| crystal | space group | theory | result |
|---|---|---|---|
| CsRb3Li2Sb2 | Pm | HSE06 hybrid DFT | median energy of optical excitations 3.330 eV |
| rhombohedral Cu₂LaTlCl₆ | R3̄ | DD-RSH-CAM | median energy of optical excitations 11.92 eV |
| tetragonal ordered Sn₀.₂₅Ge₀.₅Si₀.₂₅C | I4̄ | r2SCAN meta-GGA | median energy of optical excitations 6.648 eV; ΔE_mix vs. I4̄ SnGe₆Si and I4̄ SnC₆Si -218.0 meV per atom |
| monoclinic ordered AlTe₀.₂₅Se₀.₂₅S₀.₅ | Cm | r2SCAN+D3(BJ) | median energy of optical excitations 5.631 eV |